We ran HSE06 on r²SCAN geometries on an O atom (bonded to 3 Ga; 3.79 Å from the defect) at an O vacancy holding one H (charge +1; as H on metal; the missing O was bonded to 3 Ga; nearest metals Ga at 1.8 Å, Ga at 2.0 Å, Ga at 2.0 Å, Zn at 3.2 Å and Ga at 3.4 Å) in amorphous ternary oxide containing gallium and zinc in a mole ratio of 5 to 1 (remark: such values missed their lab check; a learned potential made the glass; includes a lasting rearrangement of the glass) and found that its C_Q(¹⁷O) is 6.53 MHz.